{"formula": "HCOOH(ads) → CHOH(ads) + O(ads) on Ru(10-15) at a C2H5 precoverage of 5.9 nm⁻²", "case": "periodic surface cell of 1.35 square nanometres", "xc": "harmonic transition-state theory on rev-vdW-DF2", "remark": "this method missed its lab check on clean surfaces' barriers; the layer rearranges into a higher form than its reference, and a lower one may exist; the layer has a lower arrangement that the search missed; the search may have missed a lower arrangement of the layer", "log10 k_fwd (s⁻¹) at 200 °C": 1.7, "log10 k_fwd (s⁻¹) at 300 °C": 3.6, "log10 k_fwd (s⁻¹) at 400 °C": 4.9}
{"formula": "the reaction Al(CH3)3* + RhCl(CO)2* → Al(CH3)3Cl* + Rh(CO)2* on Rh(100)", "xc": "harmonic transition-state theory on optB88-vdW//rev-vdW-DF2", "remark": "the same calculation in rev-vdW-DF2 missed its lab check on barriers; DFT didn't follow the whole path", "log10 of the site-normalized forward rate constant in s⁻¹ at unit coverages, 200 °C": 7.3, "log10 of the site-normalized forward rate constant in s⁻¹ at unit coverages, 300 °C": 8.8, "log10 of the site-normalized forward rate constant in s⁻¹ at unit coverages, 400 °C": 9.8, "base-10 logarithm of the per-site reverse rate constant in s⁻¹ at 300 °C and unit coverages": 13.1}
{"formula": "the reaction SiH2I2* → SiHI2* + H* on Ni/Si-terminated NiSi(111) precovered with 5.2 I per nm²", "case": "1.16 nm² cell", "xc": "harmonic transition-state theory on r2SCAN+rVV10//rev-vdW-DF2", "remark": "the same calculation in rev-vdW-DF2 missed its lab check on clean surfaces' barriers; it may split as it lands; the layer rearranges into a higher form than its reference, and a lower one may exist", "log10 k_fwd (s⁻¹) at 200 °C": 4.1, "log10 k_fwd (s⁻¹) at 300 °C": 5.5, "log10 k_fwd (s⁻¹) at 400 °C": 6.5}
{"formula": "the reaction SiF3CH3* → SiF2CH3* + F* on Co/Si-terminated CoSi2(110)", "xc": "harmonic transition-state theory on r2SCAN+rVV10//rev-vdW-DF2", "remark": "the same calculation in rev-vdW-DF2 missed its lab check on barriers", "log10 k_fwd (s⁻¹) at 200 °C": 1.7, "log10 k_fwd (s⁻¹) at 300 °C": 3.5, "log10 k_fwd (s⁻¹) at 400 °C": 4.7, "base-10 logarithm of the per-site reverse rate constant in s⁻¹ at 300 °C and unit coverages": 1.9, "log10 of the reactive uptake coefficient per gas-surface collision at T = 300 °C": -9.0}
{"formula": "SiH3Cl* → SiH3* + Cl* step on IrSi(011) with Si termination, axes b < a < c, and 5.1 F per nm² preadsorbed", "case": "periodic surface cell of 1.57 square nanometres", "xc": "harmonic transition-state theory on rev-vdW-DF2", "remark": "this method missed its lab check on clean surfaces' barriers; it may split as it lands", "log10 k_fwd (s⁻¹) at 200 °C": -5.7, "log10 k_fwd (s⁻¹) at 300 °C": -2.6, "log10 k_fwd (s⁻¹) at 400 °C": -0.4}
{"formula": "reaction Al(N(CH3)2)* → Al* + N(CH3)2* on Al/Cu-terminated θ-CuAl2(101)", "xc": "harmonic transition-state theory on optB88-vdW//rev-vdW-DF2", "remark": "the same calculation in rev-vdW-DF2 missed its lab check on barriers", "log10 k_fwd (s⁻¹) at 200 °C": 8.2, "log10 k_fwd (s⁻¹) at 300 °C": 9.1, "log10 k_fwd (s⁻¹) at 400 °C": 9.7, "base-10 logarithm of the per-site reverse rate constant in s⁻¹ at 300 °C and unit coverages": 8.7}
{"formula": "the reaction CF3CO* → CCF3* + O* on Ir(100)", "xc": "harmonic transition-state theory on rev-vdW-DF2", "remark": "this method missed its lab check on barriers", "log10 k_fwd (s⁻¹) at 200 °C": 6.6, "log10 k_fwd (s⁻¹) at 300 °C": 7.8, "log10 k_fwd (s⁻¹) at 400 °C": 8.6, "base-10 logarithm of the per-site reverse rate constant in s⁻¹ at 300 °C and unit coverages": 4.8}
{"formula": "elementary step SiClI2* → SiClI* + I* over the silicon-terminated (021) facet of C49-phase TiSi2 (axis convention a < c < b)", "xc": "harmonic transition-state theory on rev-vdW-DF2", "remark": "this method missed its lab check on barriers; the surface itself rearranges; an adsorbate has partly split; further bonds break past the saddle", "log10 k_fwd (s⁻¹) at 200 °C": 10.8, "log10 k_fwd (s⁻¹) at 300 °C": 11.1, "log10 k_fwd (s⁻¹) at 400 °C": 11.3}
{"formula": "SiI3* dissociation to SiI2* + I* on the (100) face of Ni-terminated δ-Ni2Si, axes chosen so that b < a < c, carrying 13.4 Si per nm²", "case": "periodic surface cell of 1.05 square nanometres", "xc": "harmonic transition-state theory on r2SCAN+rVV10//rev-vdW-DF2", "remark": "the same calculation in rev-vdW-DF2 missed its lab check on clean surfaces' barriers; the surface itself rearranges", "log10 k_fwd (s⁻¹) at 200 °C": 6.2, "log10 k_fwd (s⁻¹) at 300 °C": 7.4, "log10 k_fwd (s⁻¹) at 400 °C": 8.2, "base-10 logarithm of the per-site reverse rate constant in s⁻¹ at 300 °C and unit coverages": 1.5}
{"formula": "surface step AlH(CH3)2(ads) → AlH(CH3)(ads) + CH3(ads) on Al/Co-terminated CoAl(110) with a preadsorbed CO coverage of 6.6 nm⁻²", "case": "periodic surface cell of 0.91 square nanometres", "xc": "harmonic transition-state theory on rev-vdW-DF2", "remark": "this method missed its lab check on clean surfaces' barriers; the layer rearranges into a higher form than its reference, and a lower one may exist", "log10 k_fwd (s⁻¹) at 200 °C": 3.8, "log10 k_fwd (s⁻¹) at 300 °C": 5.2, "log10 k_fwd (s⁻¹) at 400 °C": 6.2, "base-10 logarithm of the per-site reverse rate constant in s⁻¹ at 300 °C and unit coverages": 2.5, "common logarithm of the reaction probability per surface collision from the gas phase at 300 °C, layer blocking not included": 0.0}
{"formula": "reaction Hf(HN(CH3)2)(N(CH3)2)(NH2)* → Hf(N(CH3)2)(NH2)* + HN(CH3)2* on Hf/N-terminated HfN(100)", "xc": "harmonic transition-state theory on optB88-vdW//rev-vdW-DF2", "remark": "the same calculation in rev-vdW-DF2 missed its lab check on barriers; the barrier may be too low, as DFT didn't follow the whole path", "log10 k_fwd (s⁻¹) at 200 °C": 7.1, "log10 k_fwd (s⁻¹) at 300 °C": 8.2, "log10 k_fwd (s⁻¹) at 400 °C": 8.9, "base-10 logarithm of the per-site reverse rate constant in s⁻¹ at 300 °C and unit coverages": 7.1}
{"formula": "the reaction (CH3)2NNH2* → N(CH3)2* + NH2* on Pt(111)", "xc": "harmonic transition-state theory on rev-vdW-DF2", "remark": "this method missed its lab check on barriers; no saddle was found on the path", "log10 k_fwd (s⁻¹) at 200 °C": 8.9, "log10 k_fwd (s⁻¹) at 300 °C": 9.9, "log10 k_fwd (s⁻¹) at 400 °C": 10.7, "base-10 logarithm of the per-site reverse rate constant in s⁻¹ at 300 °C and unit coverages": 7.4, "log10 of the reactive uptake coefficient per gas-surface collision at T = 300 °C": 0.0}
{"formula": "decomposition of N2H4* to NH2NH* + H* over Mo(321) in the presence of coadsorbed cyclopentadienyl (Cp) at 2.4 nm⁻²", "case": "periodic surface cell of 1.67 square nanometres", "xc": "harmonic transition-state theory on optB88-vdW//rev-vdW-DF2", "remark": "the same calculation in rev-vdW-DF2 missed its lab check on clean surfaces' barriers; the layer has a lower arrangement that the search missed", "log10 k_fwd (s⁻¹) at 200 °C": 9.8, "log10 k_fwd (s⁻¹) at 300 °C": 10.4, "log10 k_fwd (s⁻¹) at 400 °C": 10.8, "base-10 logarithm of the per-site reverse rate constant in s⁻¹ at 300 °C and unit coverages": 2.3}
{"formula": "reaction Zr(CH3)2Cp2* → Zr(CH2)(CH3)Cp2* + H* on Si-terminated ZrSi2(021) (axes c < a < b)", "xc": "harmonic transition-state theory on r2SCAN+rVV10//rev-vdW-DF2", "remark": "the same calculation in rev-vdW-DF2 missed its lab check on barriers", "log10 k_fwd (s⁻¹) at 200 °C": 6.2, "log10 k_fwd (s⁻¹) at 300 °C": 7.3, "log10 k_fwd (s⁻¹) at 400 °C": 8.0, "base-10 logarithm of the per-site reverse rate constant in s⁻¹ at 300 °C and unit coverages": -1.9, "log10 of the reactive uptake coefficient per gas-surface collision at T = 300 °C": -0.1}
{"formula": "SiBr4(ads) → SiBr3(ads) + Br(ads) on Si-terminated Mo5Si3(110)", "xc": "harmonic transition-state theory on r2SCAN+rVV10//rev-vdW-DF2", "remark": "the same calculation in rev-vdW-DF2 missed its lab check on barriers", "log10 k_fwd (s⁻¹) at 200 °C": 8.4, "log10 k_fwd (s⁻¹) at 300 °C": 9.2, "log10 k_fwd (s⁻¹) at 400 °C": 9.8, "base-10 logarithm of the per-site reverse rate constant in s⁻¹ at 300 °C and unit coverages": -6.1, "log10 of the reactive uptake coefficient per gas-surface collision at T = 300 °C": -3.1}
{"formula": "the reaction Pt(CH3)3(Cp)* → Pt(cyclo[CCHCHCHCH])(CH3)3* + H* on Si-terminated PtSi(011) (axes b < a < c) precovered with 5.7 Cl per nm²", "case": "1.58 nm² cell", "xc": "harmonic transition-state theory on optB88-vdW//rev-vdW-DF2", "remark": "the same calculation in rev-vdW-DF2 missed its lab check on clean surfaces' barriers; the surface itself rearranges; the layer rearranges into a higher form than its reference, and a lower one may exist; may be too fast, as any rise to the separated fragments isn't counted", "log10 k_fwd (s⁻¹) at 200 °C": -0.7, "log10 k_fwd (s⁻¹) at 300 °C": 1.5, "log10 k_fwd (s⁻¹) at 400 °C": 3.0, "common logarithm of the reaction probability per surface collision from the gas phase at 300 °C, layer blocking not included": -11.4}
{"formula": "reaction SiF2N(CH3)2* → N(CH3)2* + SiF2* on Mo/Si-terminated tetragonal MoSi2(110)", "xc": "harmonic transition-state theory on optB88-vdW//rev-vdW-DF2", "remark": "the same calculation in rev-vdW-DF2 missed its lab check on barriers", "log10 k_fwd (s⁻¹) at 200 °C": 3.4, "log10 k_fwd (s⁻¹) at 300 °C": 5.1, "log10 k_fwd (s⁻¹) at 400 °C": 6.4, "base-10 logarithm of the per-site reverse rate constant in s⁻¹ at 300 °C and unit coverages": 8.3}
{"formula": "Al(CH3CH(CH2)CH3)(CH2CHCH2)(ad) dissociation to Al(CH3CH(CH2)CH3)(ad) + CH2CHCH2(ad) over NiAl(100) with Al termination", "xc": "harmonic transition-state theory on optB88-vdW//rev-vdW-DF2", "remark": "the same calculation in rev-vdW-DF2 missed its lab check on barriers", "log10 k_fwd (s⁻¹) at 200 °C": 7.8, "log10 k_fwd (s⁻¹) at 300 °C": 8.8, "log10 k_fwd (s⁻¹) at 400 °C": 9.4, "base-10 logarithm of the per-site reverse rate constant in s⁻¹ at 300 °C and unit coverages": 1.5}
{"formula": "surface step Al(CH3)2Cl2* + Cu* → Al(CH3)Cl2* + Cu(CH3)* on the Al/Cu-terminated (001) surface of η2-CuAl, indexed with axes b < c < a", "xc": "harmonic transition-state theory on rev-vdW-DF2", "remark": "this method missed its lab check on barriers; the saddle is only one stage's, and another may be higher; DFT didn't follow the whole path", "log10 of the site-normalized forward rate constant in s⁻¹ at unit coverages, 200 °C": 4.4, "log10 of the site-normalized forward rate constant in s⁻¹ at unit coverages, 300 °C": 5.7, "log10 of the site-normalized forward rate constant in s⁻¹ at unit coverages, 400 °C": 6.6, "base-10 logarithm of the per-site reverse rate constant in s⁻¹ at 300 °C and unit coverages": 0.8}
{"formula": "cleavage of one H atom from adsorbed C2H6 to form C2H5* and H* on the Sc/Si termination of ScSi(010) (axes chosen so that c < a < b)", "xc": "harmonic transition-state theory on optB88-vdW//rev-vdW-DF2", "remark": "the same calculation in rev-vdW-DF2 missed its lab check on barriers", "log10 k_fwd (s⁻¹) at 200 °C": 1.3, "log10 k_fwd (s⁻¹) at 300 °C": 3.0, "log10 k_fwd (s⁻¹) at 400 °C": 4.3, "base-10 logarithm of the per-site reverse rate constant in s⁻¹ at 300 °C and unit coverages": 2.0, "log10 of the reactive uptake coefficient per gas-surface collision at T = 300 °C": -8.1}
{"formula": "the reaction AlH(CH3)2* → AlH(CH3)* + CH3* on Al-terminated RuAl(100) precovered with 2.5 Me-amd per nm²", "case": "1.61 nm² cell, Me-amd: N,N'-dimethylacetamidinate", "xc": "harmonic transition-state theory on rev-vdW-DF2", "remark": "this method missed its lab check on clean surfaces' barriers", "log10 k_fwd (s⁻¹) at 200 °C": 3.4, "log10 k_fwd (s⁻¹) at 300 °C": 5.1, "log10 k_fwd (s⁻¹) at 400 °C": 6.4, "base-10 logarithm of the per-site reverse rate constant in s⁻¹ at 300 °C and unit coverages": 6.0, "common logarithm of the reaction probability per surface collision from the gas phase at 300 °C, layer blocking not included": -0.2}
{"formula": "reaction W(CH3)6* → W(CH3)5* + CH3* on Si-terminated tetragonal WSi2(112) precovered with 4.8 CH3 per nm²", "case": "periodic surface cell of 1.24 square nanometres", "xc": "harmonic transition-state theory on optB88-vdW//rev-vdW-DF2", "remark": "the same calculation in rev-vdW-DF2 missed its lab check on clean surfaces' barriers; the layer rearranges into a higher form than its reference, and a lower one may exist; may be too fast, as any rise to the separated fragments isn't counted", "log10 k_fwd (s⁻¹) at 200 °C": 1.2, "log10 k_fwd (s⁻¹) at 300 °C": 3.1, "log10 k_fwd (s⁻¹) at 400 °C": 4.5, "common logarithm of the reaction probability per surface collision from the gas phase at 300 °C, layer blocking not included": -9.5}
{"formula": "the reaction Si2Cl6* → SiCl2SiCl3* + Cl* on Si-terminated TaSi2(10-12) precovered with 15.7 F per nm²", "case": "1.53 nm² cell", "xc": "harmonic transition-state theory on optB88-vdW//rev-vdW-DF2", "remark": "the same calculation in rev-vdW-DF2 missed its lab check on clean surfaces' barriers; the surface itself rearranges; the layer rearranges into a lower form than its reference; the layer has a lower arrangement that the search missed; the barrier may be far too high, as the path may not begin at the reactant's lowest pose; counts from the reactant's rearranged layer; the top may be too high, as its layer is in a higher form than the reactant's; the search may have missed a lower arrangement of the layer; may include a further rebuilding of the surface; no saddle was found on the path; may be too fast, as any rise to the separated fragments isn't counted", "log10 k_fwd (s⁻¹) at 200 °C": -10.2, "log10 k_fwd (s⁻¹) at 300 °C": -6.0, "log10 k_fwd (s⁻¹) at 400 °C": -3.0}
{"formula": "reaction Al(C2H5)(EtCp)* → Al(C2H5)* + (EtCp)* on Al-terminated Ni2Al3(10-11)", "xc": "harmonic transition-state theory on optB88-vdW//rev-vdW-DF2", "remark": "the same calculation in rev-vdW-DF2 missed its lab check on barriers; an adsorbate's ring lies on the surface, and has nearly left its metal; the saddle has no imaginary mode on a rigid slab; the barrier may be too low, as DFT didn't follow the whole path", "log10 k_fwd (s⁻¹) at 200 °C": 12.4, "log10 k_fwd (s⁻¹) at 300 °C": 12.4, "log10 k_fwd (s⁻¹) at 400 °C": 12.4}
{"formula": "reaction Ti(CH3)Cl3* → TiCl3* + CH3* on Al-terminated γ-TiAl(110) precovered with 8.8 H per nm²", "case": "periodic surface cell of 1.37 square nanometres", "xc": "harmonic transition-state theory on optB88-vdW//rev-vdW-DF2", "remark": "the same calculation in rev-vdW-DF2 missed its lab check on clean surfaces' barriers; may be too fast, as any rise to the separated fragments isn't counted", "log10 k_fwd (s⁻¹) at 200 °C": 5.3, "log10 k_fwd (s⁻¹) at 300 °C": 6.8, "log10 k_fwd (s⁻¹) at 400 °C": 7.8, "common logarithm of the reaction probability per surface collision from the gas phase at 300 °C, layer blocking not included": 0.0}
{"formula": "MoCl* decomposition into Mo* and Cl* on the Si-terminated (110) surface of Mo3Si precovered with 5.9 O atoms per nm²", "case": "periodic surface cell of 1.35 square nanometres", "xc": "harmonic transition-state theory on optB88-vdW//rev-vdW-DF2", "remark": "the same calculation in rev-vdW-DF2 missed its lab check on clean surfaces' barriers; the barrier may be too high, as the path starts above the reactants' lowest state; the layer rearranges into a higher form than its reference, and a lower one may exist", "log10 k_fwd (s⁻¹) at 200 °C": 0.3, "log10 k_fwd (s⁻¹) at 300 °C": 2.4, "log10 k_fwd (s⁻¹) at 400 °C": 3.9}